First-principles data

monoclinic NaSbP₂O₈ [C2/m, #12] was studied in r2SCAN+rVV10, where its mass density equals 3.77 g cm⁻³, its signed distance to the hull of all other phases (positive above) equals 9 meV atom⁻¹ and its atomisation energy per atom equals 4.99 eV atom⁻¹.

BN [F-43m] (wavelength: 1550) was studied in at 1550 nm, r2SCAN carried to HSE06's gap by Miller's rule, where its highest phase-matchable effective SHG coefficient at 1550 nm equals 0.00 pm/V, its squared phase-matched non-linear coefficient over refractive index cubed at 1550 nm equals 0.00 pm²/V², its powder SHG coefficient at 1550 nm equals 1.72 pm/V and its maximum SHG coefficient d for all-parallel polarizations at 1550 nm equals 2.35 pm/V.

Within HSE06, phenakite-type beryllium phosphorus nitride is found to have a calculated energy band gap of 5.49 eV.

Within r2SCAN+rVV10, monoclinic MgBe₂Cl₆ (magnesium beryllium chloride) [C2/c, #15] is found to have a mass density of 2.33 g cm⁻³ and an atomisation energy per atom of 3.78 eV atom⁻¹.

monoclinic MgRb₂GeBr₆ [P2₁, #4] was studied in r2SCAN+rVV10, where its mean atomic volume equals 31.1 Å³ per atom.

rhombohedral SnP₂Se₆ [R3, #146] was studied in r2SCAN, where its calculated E_P at the smallest direct gap equals 0.25 eV.

monoclinic CaAuCl₃ (calcium gold chloride) [P2/m, #10] was studied in r2SCAN+rVV10, where its formation energy per atom equals -1.69 eV atom⁻¹.

ScHf2S4 [Amm2] was studied in r2SCAN, where its calculated energy band gap equals 0.00 eV.

hexagonal SrPtAs (strontium platinum arsenide) [P-6m2, #187] was studied in r2SCAN, for the best-conducting or the mean polarisation, where its photon energy at which the interband ε_2 reaches 1 for the best-conducting or the mean polarization equals 1.06 eV and its lowest plasmon energy for the electric field along the most conductive direction or averaged over directions equals 1.07 eV.

Within r2SCAN+D4, AsPS3 [C2] is found to have a mean atomic volume of 23.9 Å³ per atom.

Within r2SCAN+rVV10, tetragonal chromous chloride (CrCl₂) [P4₂/mnm, #136] is found to have a largest atom-resolved magnetic moment of 3.39 μB, a magnetization of 0.00 T and an energetic preference for ferromagnetism over the lowest-lying alternative ordering of -6 meV per magnetic atom. Experimentally, CrCl2 (distorted rutile, Pnnm) has an ordered moment of 3.86 μB (for Cr).

Within r2SCAN+rVV10, tetragonal strontium tetrafluoroborate (Sr(BF₄)₂) [I4/m, #87] is found to have a mass density of 2.56 g cm⁻³, a signed distance to the hull of all other phases (positive above) of 22 meV atom⁻¹ and an atomisation energy per atom of 5.45 eV atom⁻¹.

Within r2SCAN, orthorhombic sodium rhodanide (NaSCN) [Pmn2₁, #31] is found to have a hydrostatic piezoelectric charge coefficient of 2.4 pC/N, an algebraically smallest principal piezoelectric strain constant under a polar-axis field of -1.1 pC/N, a highest piezoelectric charge constant in shear of 13.3 pC/N and a largest squared coupling factor of the thickness-shear mode of 5.1 %.

rhombohedral CsGdS₂ (cesium gadolinium sulfide) [R-3m, #166] was studied in r2SCAN+rVV10, where its net magnetization equals 0.00 Bohr magnetons per atom.

hexagonal PrRh₂IrB₂ (praseodymium rhodium iridium boride) [P6/mmm, #191] was studied in r2SCAN+rVV10, where its highest plasma frequency ω_p in any direction equals 7.14 eV and its ratio of the largest to the intermediate principal plasma frequency equals 2.4.

Within PBE+D3, trigonal Cd₃SCl₄ [P3m1, #156] is found to have a mass density of 4.45 g cm⁻³.